clean (0001) surface of ruthenium, band of the Ru-W stretch of W bonded to four F and three Ru (mixed with the Ru-F stretch of F bonded to Ru and W; one mode per cell) at the reacting site after the step WF5* → WF4* + F* (earlier: WF6 dissociates at its bond to F), 1.0 nm² cell by r2SCAN+rVV10 (remark: not checked against measurements; the product may have lower forms) → I<sub>IR</sub> per cell (E ⊥ surface) 8.7 km/mol